With r2SCAN+rVV10, we obtain for C8H8CuN6O4 (P21/c) an in-plane hole effective mass m*_h,∥ of 5.4 m₀, a valence-band density-of-states effective mass of 6.8 m₀, an effective valence band density of states (300 K) of 4.4e+20 per cm³, a valence-band separation E_v1 − E_v2 within the VBM spin channel of 0.00 eV and an energy spacing ΔE between the α- and β-spin valence-band tops of 0.66 eV.
With DFT-r2SCAN, we obtain for Sc2Pt2Si3 (Cmcm) a cell volume per atom of 16.4 Å3/atom.
Calculations on LaAgPF (P4/nmm) with DFT-r2SCAN yield a cell volume per atom of 18.3 Å3/atom.
Calculations on K5CuO2S (P4/mmm) with r2SCAN+rVV10 yield a cell volume per atom of 25.9 Å3/atom.
With DFT-r2SCAN, we obtain for ordered Sr0.5Ca0.5Ge2 (Immm) an ε_1 at 633 nm of -0.07 and an imaginary permittivity ε″ at 633 nm of 10.
Calculations on Ni3In2Te2 (R-3m) with DFT-r2SCAN yield an E_f of -0.14 eV/atom.
Calculations on CaCuZn2 (Cmcm) with DFT-r2SCAN yield a plasma frequency ω_p of 5.51 eV, a √⟨v_F²⟩ of 7.26 ×10⁵ m/s, an interconnect figure of merit ρλ of 12.9 ×10⁻¹⁶ Ω m², a lowest plasma frequency ω_p of 3.68 eV, a Drude plasma energy (maximum over directions) of 6.37 eV and a best-axis ρλ of 10.1 ×10⁻¹⁶ Ω m².
Calculations on C12H14ClN5O4 (P-1) with r2SCAN+rVV10 yield a nearest-neighbour H–N distance of 1.01 Å, a nearest-neighbour C–H distance of 1.08 Å, a nearest-neighbour C–O distance of 1.21 Å, a nearest-neighbour C–N distance of 1.31 Å and a nearest-neighbour C–Cl distance of 1.73 Å.
Calculations on Sc2MgTiO (P4/mmm) with DFT-r2SCAN yield a plasma frequency ω_p of 1.88 eV, a √⟨v_F²⟩ of 2.50 ×10⁵ m/s, an interconnect figure of merit ρλ of 36.6 ×10⁻¹⁶ Ω m², a lowest plasma frequency ω_p of 1.76 eV, a Drude plasma energy (maximum over directions) of 1.95 eV and a best-axis ρλ of 36.1 ×10⁻¹⁶ Ω m².
Calculations on TiV5W6 (Immm) with DFT-r2SCAN yield a 3d-projected electron count per Ti site in the occupied bands of 3.0, a normalized first moment of the occupied Ti 3d projected density of states about E_F of -1.60 eV, a 3d-projected electron count per V site in the occupied bands of 3.9, a normalized first moment of the occupied V 3d projected density of states about E_F of -1.59 eV, a 5d-projected electron count per W site in the occupied bands of 5.1 and a normalized first moment of the occupied W 5d projected density of states about E_F of -2.12 eV.
Calculations on RbLiPuCl6 (P-31c) with r2SCAN+rVV10 yield an E_f of -2.19 eV/atom.
With DFT-r2SCAN, we obtain for PdPt14Ga (Amm2) a Bader partial charge averaged over Pd sites of 0.05 e, a Bader partial charge averaged over Pt sites of -0.07 e and a Bader partial charge averaged over Ga sites of 0.97 e.
When K3Cr(CN)6 (P21/c) is measured, the refractive index is 1.5244 (at 589 nm, middle principal value). Calculations on K3Cr(CN)6 (P21/c) with r2SCAN shifted to the HSE06 gap yield a long-wavelength index of refraction of 1.60, an electronic part of the relative permittivity (ε_el) of 2.56, a RI at 589 nm of 1.62, a birefringence in the long-wavelength limit of 0.011, a birefringence at a wavelength of 589 nm of 0.012 and an Abbe number V_d of 37.
Calculations on Cs2NaAu3F12 (R-3) with r2SCAN shifted to the HSE06 gap yield a long-wavelength index of refraction of 1.59, an electronic part of the relative permittivity (ε_el) of 2.54, a RI at 589 nm of 1.61, a birefringence in the long-wavelength limit of 0.085, a birefringence at a wavelength of 589 nm of 0.091 and an Abbe number V_d of 47.
Calculations on LiMg2OsH7 (P63/mmc) with r2SCAN shifted to the HSE06 gap yield an index of refraction at 589 nm for light polarized perpendicular to the c-axis of 2.07 and a refractive index along the c axis at 589 nm of 1.96.
With DFT-r2SCAN, we obtain for Ti3Cu3O (Fd-3m) a μ_0M of 0.17 T and a spin polarisation at the Fermi level of 12 %.
With DFT-r2SCAN, we obtain for Ba2W2N5 (C2/m) a Bader volume averaged over Ba sites of 24.8 Å3, a Bader volume averaged over W sites of 11.7 Å3 and a Bader volume averaged over N sites of 15.7 Å3.
Calculations on Sr3Bi2 (R-3c) with r2SCAN+rVV10 yield a Sr-site V_zz of 6.65 ×10²¹ V/m², a η_Q(Sr) of 0.20, a Sr quadrupolar coupling magnitude of 49.1 MHz, a highest zero-field quadrupole resonance frequency of the Sr nuclei of 8.15 MHz, a Bi-site V_zz of 2.85 ×10²¹ V/m² and a η_Q(Bi) of 0.00.
With DFT-r2SCAN, we obtain for La2MgAu3Ge4 (P-4m2) a 4s-projected electron count per Ge site in the occupied bands of 1.5, a normalized first moment of the occupied Ge 4s projected density of states about E_F of -8.74 eV, a 4p-projected electron count per Ge site in the occupied bands of 3.1 and a normalized first moment of the occupied Ge 4p projected density of states about E_F of -3.29 eV.
With DFT-r2SCAN, we obtain for BaHg2Tl2 (P42/mnm) a Bader partial charge averaged over Ba sites of 1.31 e, a Bader partial charge averaged over Hg sites of -0.45 e and a Bader partial charge averaged over Tl sites of -0.20 e.
Calculations on C10H20CdN10O10 (P-1) with DFT-HSE06 yield a computed energy band gap of 4.42 eV.
With DFT-r2SCAN, we obtain for VRh2Pt (P4/mmm) a bulk modulus B of 266 GPa.
With r2SCAN+rVV10, we obtain for Rb4Pu3HfSe8 (R-3m) a computed E_g (insulating spin channel) of 2.40 eV.
Calculations on ordered Rb0.25K0.75Br (Cmmm) with r2SCAN+rVV10 yield an electron band mass of 0.39 m₀.
Calculations on Mg2Ni6B (Fm-3m) with DFT-r2SCAN yield an ε_2^inter(0.5 eV) of 41, an ε_2^inter(0.75 eV) of 63, an ε_2^inter(1 eV) of 78, an ε_2^inter(1.25 eV) of 46, an ε_2^inter(1.5 eV) of 26 and an ε_2^inter(2 eV) of 17.
With r2SCAN+rVV10, we obtain for BaPdSb (P-6m2) a Bader volume averaged over Ba sites of 28.0 Å3, a Bader volume averaged over Pd sites of 27.3 Å3 and a Bader volume averaged over Sb sites of 33.6 Å3.
With DFT-r2SCAN, we obtain for Rb2AgCuF8 (Immm) a nearest-neighbour Cu–F distance of 1.76 Å, a nearest-neighbour Ag–F distance of 1.91 Å and a nearest-neighbour Rb–F distance of 2.84 Å.
With r2SCAN+rVV10, we obtain for Zr2GeSiTe2 (P-4m2) an elastic tensor component C11 of 187 GPa, an elastic tensor component C12 of 41.2 GPa, an elastic tensor component C13 of 32.7 GPa, an elastic tensor component C33 of 35.1 GPa, an elastic tensor component C44 of 38.8 GPa and an elastic tensor component C66 of 86.5 GPa.
Calculations on Mg4CuAg2 (R-3m) with DFT-r2SCAN yield a Bader partial charge averaged over Mg sites of 1.49 e, a Bader partial charge averaged over Cu sites of -1.33 e and a Bader partial charge averaged over Ag sites of -2.32 e.
With DFT-r2SCAN, we obtain for TaNi6Sn (P4/mmm) a plasma frequency ω_p of 2.49 eV, a √⟨v_F²⟩ of 2.39 ×10⁵ m/s, an interconnect figure of merit ρλ of 21.2 ×10⁻¹⁶ Ω m², a lowest plasma frequency ω_p of 2.26 eV, a Drude plasma energy (maximum over directions) of 2.60 eV and a best-axis ρλ of 19.7 ×10⁻¹⁶ Ω m².
With DFT-r2SCAN, we obtain for Ba2Mn3Sb2O2 (I4/mmm) a volume dependence of the magnetic moment, ∂ln m/∂ln V of 0.23 and a modulus of hydrostatic compression of 55.1 GPa.
Calculations on ScNbFe2 (Fm-3m) with DFT-r2SCAN yield an ε_1 at 633 nm of 1.6 and an imaginary permittivity ε″ at 633 nm of 27.